{"compound": "scheelite SrWO4", "system": "-4.5% biaxial strain in the (001) plane, other dimensions held", "method": "r2SCAN", "mean distance to the nearest neighbour [Å]": 1.901, "shortest distance from W to its first shell of neighbours [Å]": 1.786, "longest distance from W to its first shell of neighbours [Å]": 1.786}
{"compound": "VTe2 (vanadium telluride)", "system": "two-dimensional crystal", "method": "PBEsol", "mean distance to the nearest neighbour [Å]": 2.664, "height between the outermost atoms [Å]": 3.489, "mean distance from the V site to its 6 nearest neighbours [Å]": 2.664}
{"compound": "CuAlSe2 (copper aluminum selenide)", "space_group": "#122", "system": "on the lattice of CuAlS2", "method": "PBE", "mean distance to the nearest neighbour [Å]": 2.303, "mean distance from the Se site to its 4 nearest neighbours [Å]": 2.306}
{"compound": "HfZr5N6", "space_group": "C2/m", "system": "+1.5% uniaxial strain along [010], other dimensions held", "method": "PBEsol", "mean distance to the nearest neighbour [Å]": 2.258, "shortest distance from Zr to its first shell of neighbours [Å]": 2.270, "longest distance from Zr to its first shell of neighbours [Å]": 2.321}